{"formula": "elementary step HCOOH* → COOH* + H* on EtCp-covered Ru(0001) (1.3 EtCp nm⁻²)", "case": "periodic surface cell of 1.59 square nanometres", "xc": "optB88-vdW//rev-vdW-DF2", "remark": "the same calculation in rev-vdW-DF2 missed its lab check on clean surfaces' barriers; the clean surface's cell may differ in width", "coverage-induced shift of the transition-state energy from its clean-surface value, both relative to the gas phase [eV]": -0.01}